{"compound": "CH2CH on Al/Sc-terminated Al3Sc(111) with 13.8 preadsorbed N atoms/nm²", "system": "lateral cell area: 1.16 nm²", "method": "optB88-vdW//rev-vdW-DF2", "remark": "the same calculation in rev-vdW-DF2 missed its lab check on clean surfaces; the surface itself rearranges; the layer rearranges into a higher form than its reference, and a lower one may exist; the layer has a lower arrangement that the search missed; the layer is metastable", "formation energy (against CH4(g) and H2(g)) [eV]": 1.20, "change in adsorption energy from the clean surface (positive if weaker) [eV]": -0.77}
{"compound": "wurtzite AlN co-doped with Ca (8.33% of cation sites) and Hf (8.33% of cation sites)", "system": "stress-free, Al40Ca4Hf4N48 SQS supercell, one configuration", "method": "r2SCAN", "remark": "the same calculation in r2SCAN+rVV10 missed its lab check", "electromechanical coupling kt² [%]": 9.0}
{"compound": "MgO", "space_group": "Fm-3m", "system": "N on O's site next to a vacancy of Mg, in its lowest form at each charge", "method": "r2SCAN", "remark": "the supercell may bias an open shell's anisotropy; not checked against measurements", "slope of the formation energy with tensile biaxial strain in the (001) plane (charge +1, Fermi level at the valence band top, minimum over orientations) [meV/%]": -135, "slope of the formation energy with tensile biaxial strain in the (001) plane (charge +1, Fermi level at the valence band top, maximum over orientations) [meV/%]": -54, "slope of the formation energy with tensile strain under uniaxial stress along [110] (charge +1, Fermi level at the valence band top, minimum over orientations) [meV/%]": -64, "slope of the formation energy with tensile strain under uniaxial stress along [110] (charge +1, Fermi level at the valence band top, maximum over orientations) [meV/%]": 10}
{"compound": "a-Al2O3 (7.2 OH/nm²)", "system": "full inhibitor layer of 1,2,4-triazole (bound by triazole + OH* → C2H2N3* + H2O), 1.11 nm² slab cell, inhibitor loading 2.7 molecules/nm²", "method": "optB88-vdW//r²SCAN+rVV10", "remark": "r2SCAN+rVV10 missed its lab check on layers' densities and losses; another form might fill its gaps; one patch of a glass that a learned potential made; sensitive to the site; some protons have moved; the slab has a lower form", "mean reaction energy per molecule [eV]": -0.52, "reaction energy of putting back the most weakly held molecule [eV]": -0.43}
{"compound": "wurtzite AlN with Zn on 4.17% of the cation sites and Sn on 4.17% of the cation sites", "system": "stress-free, one quasi-random Al44Zn2Sn2N48 cell", "method": "HSE06", "remark": "this method missed its lab check", "theoretical band gap (counting any defect levels) [eV]": 4.55}
{"compound": "the aqueous cleavage of the Si-N bond of Si(NH2)(OH)2-NH2 (a cluster model of silicon nitride) by acid hydrolysis with H3O⁺", "system": "3 further explicit waters, etchant at 1 mol/L, associative path", "method": "ωB97M-V/SMD//B3LYP-D4", "remark": "this method missed its lab check; the change with temperature is unreliable; ωB97M-V's Si-N barriers are far below those from measured etch rates", "Gibbs energy barrier at 80 °C (largest rise from the reactants or any minimum reached first) [kJ/mol]": 28.4, "log10 of the Eyring rate per bond in s⁻¹ (80 °C, 1 mol/L of etchant)": 8.7, "Gibbs energy barrier at 160 °C (largest rise from the reactants or any minimum reached first) [kJ/mol]": 28.3, "log10 of the Eyring rate per bond in s⁻¹ (160 °C, 1 mol/L of etchant)": 9.5}
{"compound": "surface reaction SiH2Br(a) → SiH2(a) + Br(a) on the Si termination of hexagonal MoSi2(10-11)", "method": "r²SCAN+rVV10//rev-vdW-DF2", "remark": "not checked against measurements; the surface itself rearranges", "reaction energy (each species adsorbed separately) [eV]": -0.88}
{"compound": "Si27C18O45H54 model of porous organosilicate glass (SiCOH) with two methyls for every three silicon atoms", "system": "one Ne atom, site of lowest insertion energy in one supercell, nearest atom of the unperturbed glass 2.46 Å from its center, tightest contact Ne–H 2.54 Å, thermal motion neglected", "method": "r²SCAN+rVV10", "remark": "the glass is a bond-switching model", "Bader charge of Ne [e]": -0.01, "largest displacement of an atom of the glass [Å]": 0.08, "strain energy of the glass [eV]": 0.00}
{"compound": "the aqueous cleavage of the Ge-H bond of GeH(SiH3)F-H (a cluster model of SiGe) by OH⁻", "system": "3 further explicit waters, etchant at 1 mol/L, associative path", "method": "DLPNO-CCSD(T)/CBS//B3LYP-D4 plus ωB97M-V/SMD solvation", "remark": "this method missed its lab check; no saddle was found, so a constrained structure stands in for it; in ωB97M-V/SMD it lies below a neighboring minimum, so is no barrier from that side", "Gibbs energy of the second transition state relative to the separated reactants (Ge-H breaks, 25 °C) [kJ/mol]": 96.5}
{"compound": "ruthenium metal (Ru)", "space_group": "Fm-3m", "system": "interstitial hydrogen at an intrinsic stacking fault on the (111) plane, referenced to its energetically preferred bulk position", "method": "PBEsol on rescaled r²SCAN geometries (VASP)", "remark": "not checked against measurements", "site energy (2.2 Å from the fault's middle, beside 6 Ru) [eV]": 0.148, "site energy (4.3 Å from the fault's middle, beside 6 Ru) [eV]": 0.017}
{"compound": "ScNiSi3", "space_group": "Cmmm", "system": "r2SCAN-relaxed structure, c < a < b", "method": "PBEsol", "ballistic conductance per area (across the (111) plane) [×10¹⁵ S/m²]": 0.443}
{"compound": "anatase TiO2 supercell of 8 formula units with 1 Lu substituting for Ti and 1 F for O", "system": "lowest arrangement found, stress-free, space group Cmm2, the ideal anatase cell's axes a ≤ b, single domain at 0 K and fixed strain", "method": "PBEsol", "remark": "the same calculation in r2SCAN+rVV10 missed its lab check; the cell is polar, so this may be a frozen ferroelectric's response", "permittivity between fields of ±1 MV/cm (along b)": 109, "polarization induced by 1 MV/cm (along b) [μC/cm²]": 9.54, "energy density stored at 1 MV/cm (along b) [J/cm³]": 4.03}
{"compound": "gaseous MoH2Cl4⁺", "system": "doublet, in loosely held pieces, cation of: tetrachlorodihydridomolybdenum", "method": "ωB97X-D3(BJ)", "Hirshfeld charge on the Mo atom [e]": 0.77, "Hirshfeld charge on each H atom [e]": 0.01, "Hirshfeld charge on each Cl atom [e]": 0.06, "Hirshfeld spin population on the Mo atom": 0.73, "Hirshfeld spin population on each H atom": 0.00, "Hirshfeld spin population on each Cl atom": 0.06}
{"compound": "bare m-HfO2(-111) surface", "system": "surface Hf atom (bonded to 6 O, and to Cl of the adsorbate; 1.3 Å below the adsorbate-free surface's top heavy atom; one of 4 alike) beside reacted SiCl4 (split into Cl3Si (on Hf and O) and Cl (on Hf)), adsorbed at a surface density of 0.76 × 10¹⁴ per cm²", "method": "r²SCAN ΔSCF on r²SCAN+rVV10 geometries", "remark": "its lab check passed, but had no case like this; other products may be lower; less sure for a transition metal in a compound", "core-level Hf 4f7/2 binding-energy shift (relative to the substrate's own line) [eV]": 0.13, "initial-state part of the Hf 4f7/2 shift (relative to the substrate's own line) [eV]": 0.10, "final-state (screening) part of the Hf 4f7/2 shift (relative to the substrate's own line) [eV]": 0.03}
{"compound": "Si–H bond scission by HF(aq) in the SiH(GeH3)F–H cluster model of SiGe", "system": "plus 3 explicit H2O, etchant conc. 1 M, proceeding associatively", "method": "DLPNO-CCSD(T)/CBS//B3LYP-D4 plus ωB97M-V/SMD solvation", "remark": "this method missed its lab check", "Gibbs energy barrier at 25 °C (largest rise from the reactants or any minimum reached first) [kJ/mol]": 71.6, "log10 of the Eyring rate per bond in s⁻¹ (25 °C, 1 mol/L of etchant)": 0.2}
{"compound": "gas-phase dissociative electron attachment e⁻ + SiEt → Si + C2H5⁻", "method": "B2GP-PLYP-D3(BJ)//ωB97X-D3(BJ)", "remark": "not checked against measurements", "thermochemical threshold energy at 0 K [eV]": 3.07}
{"compound": "wurtzite GaN containing 16.7 at.% neodymium relative to total cations", "system": "stress-free, Ga40Nd8N48 SQS supercell, one configuration", "method": "r²SCAN+rVV10", "effective coordination number of Ga": 4.0, "mean bond length of Ga [Å]": 1.963, "effective coordination number of Nd": 4.0, "mean bond length of Nd [Å]": 2.301, "effective coordination number of N": 3.6, "mean bond length of N [Å]": 1.979}
{"compound": "gas-phase dissociative electron attachment e⁻ + Mo(tBu)F5 → Mo(tBu)F4 + F⁻", "method": "r²SCAN-D4//ωB97X-D3(BJ)", "remark": "not checked against measurements", "thermochemical threshold energy at 0 K [eV]": 0.47}
{"compound": "boron nitride (BN)", "space_group": "F-43m", "system": "30° Shockley partials, Burgers vector 1/6⟨112⟩, line along ⟨110⟩, glide plane (111), core structure: shuffle set, without the glide set's core column, dipole array with cores 12 Å apart", "method": "r2SCAN", "remark": "not checked against measurements", "shortest B-N bond (at the B core) [Å]": 1.50, "longest B-N bond (at the B core) [Å]": 1.67}
{"compound": "interstitial O2 molecule in a-InGaZnO of composition In:Ga:Zn = 2:3:1", "system": "next to a cavity, relaxed structure at charge 0: triplet O2 bound to In through one O at 2.53 Å, second O not metal-bound, E_F at CBM, vs. O2(g)", "method": "HSE06", "remark": "a learned potential made the glass; not checked against measurements, and a related check on crystals missed; without dispersion; one site in one model", "formation energy (charge 0) [eV]": 1.02, "formation energy (charge -1) [eV]": 0.08, "formation energy (charge -2) [eV]": -0.55}
{"compound": "reaction Mn2(CO)10(cr) = Mn2(CO)10(g)", "system": "molecular solid crystallizing in C2/c, primitive cell containing 2 formula units", "method": "rev-vdW-DF2", "remark": "this method missed its lab check on differences between like compounds", "change in zero-point energy on sublimation [kJ/mol]": -3.9}
{"compound": "single Mo adatom on the Ta(110) surface alloy with 25 at.% Si in the outermost layer", "method": "transition-state theory on RPBE with r²SCAN+rVV10's prefactor", "remark": "not checked against measurements; the added element's arrangement is assumed; the prefactor is assumed, and may be tenfold off", "rate per path of exchange with a surface atom (25 °C) [s⁻¹]": 150, "rate per path of exchange with a surface atom (100 °C) [s⁻¹]": 20000, "rate per path of exchange with a surface atom (250 °C) [s⁻¹]": 5.4e+06, "rate per path of exchange with a surface atom (400 °C) [s⁻¹]": 1.2e+08}
{"compound": "surface reaction Al(CH3)3Cl(ads) + RuCl(CO)3(ads) → Ru(CH3)Cl(CO)3(ads) + Al(CH3)2Cl(ads) on Al-terminated RuAl(100)", "method": "rev-vdW-DF2", "remark": "this method missed its lab check; an adsorbate has partly split", "activation barrier from the separately adsorbed reactants [eV]": 1.27}
{"compound": "wurtzite ZnO", "system": "(0001) film at -2% biaxial strain, uniform polarization reversal through the layered hexagonal structure", "method": "r²SCAN+rVV10", "volume per cation site (at the transition state) [Å³]": 21.58, "c/a ratio (at the transition state)": 1.578, "theoretical band gap (at the transition state) [eV]": 1.40}